| formula | case | method | remark | interatomic distance between bonded O and H atoms [Å] | interatomic distance between bonded O and Si atoms [Å] | O–Sn bond length to the adsorbate [Å] | H···A contact length of the donated hydrogen bond (A = O) [Å] |
|---|---|---|---|---|---|---|---|
| (101) face of alpha-cristobalite SiO2 carrying 4.9 hydroxyls per square nanometre as single silanols | surface O atom (bonded to H and Si, and to Sn of the adsorbate; donating an H bond to O; level with the adsorbate-free surface's top heavy atom) beside the adsorbed product of the step Sn-O-H* + HfCl4 → Sn-O-HfCl3* + HCl (earlier: SnCl4 binds at O-H and loses Cl as HCl, then H2O replaces the grafted group's Cl with OH, releasing HCl (three times)), θ = 0.61 nm⁻² | r2SCAN+rVV10 | the product may have lower forms | 0.98 | 1.69 | 2.26 | 2.24 |